evGW0 predicts that orthorhombic Ti₇Sn₃O₂₀ (Cmmm) has a calculated E_gap of 3.79 eV. an optimally tuned hybrid with spin-orbit coupling gives enargite-type copper thiophosphate a calculated E_gap of 2.36 eV.